We ran DFT-r2SCAN on YbBO3 (R-3c) (remark: the magnetic order is undecided) and found that its magnetic moment per atom is 0.2 μ_B/atom.

We ran DFT-r2SCAN on the (103) facet of Co-Rh compound Co2Rh (#62) and found that its specific surface energy is 2.2 J/m^2.

We ran DFT-r2SCAN on WNiSi (tungsten nickel silicide) (#62) and found that its D_calc is 11.95 g/cc, its cohesive energy E_c is 6.12 eV per atom and its DOS at the Fermi level is 0.308 per eV per atom.

When Ba2GaO3 (barium gallium oxide) (#2) is calculated with DFT-r2SCAN, the maximum atomic magnetic moment μ_max is 0.16 μB, the magnetization is 0.00 T and the energy of the lowest non-ferromagnetic order relative to the ferromagnetic state is -2 meV per magnetic atom.

We ran r2SCAN+rVV10 on LaMg2MnGaP4 (P21/m) and found that its D_calc is 3.56 g/cc, its decomposition energy ΔE_d (compound minus competing phases) is 175 meV atom⁻¹ and its cohesive energy E_c is 3.92 eV per atom.

We ran r2SCAN+rVV10 on BiP2O6F (#2) and found that its average volume per atom is 13 Å³ per atom.

When VMo2Si2 (vanadium molybdenum silicide) (#127) is calculated with DFT-r2SCAN, the magnetic moment per atom is 0.0 μ_B/atom.

When CuZr2O5 (copper zirconium oxide) (#19) is calculated with DFT-r2SCAN, the D_calc is 5.36 g/cc, the decomposition energy ΔE_d (compound minus competing phases) is 120 meV atom⁻¹ and the cohesive energy E_c is 6.56 eV per atom.

When the (100) facet of PdGeO4 (#65) is calculated with DFT-r2SCAN, the specific surface energy is 1.2 J/m^2.

We ran r2SCAN+rVV10 on TiSnWO7 (titanium tin tungsten oxide) (#14) and found that its average volume per atom is 11 Å³ per atom.

When MnFe3B2 (manganese iron boride) (#42) is calculated with DFT-r2SCAN, the average volume per atom is 9 Å³ per atom.

When RhSiSb (#12) is calculated with r2SCAN+rVV10, the D_calc is 7.36 g/cc, the decomposition energy ΔE_d (compound minus competing phases) is 60 meV atom⁻¹, the cohesive energy E_c is 5.00 eV per atom and the DOS at the Fermi level is 0.37 per eV per atom.